At the optB88-vdW on rev-vdW-DF2 geometries level, an ordered monolayer of the thiol C10H5F17S (R-SH → RS* + H*, R = 1H,1H,2H,2H-perfluorodecyl, H* on a surface anion) on alpha-phase Al₂O₃ with a clean exposed (0001) plane (coverage 2.56 molecules nm⁻², 1 per surface cell) (remark: this kind of calculation missed its lab check; such changes were mostly too negative) shows a ΔΦ (vacuum level shift, no band bending) of 0.09 eV.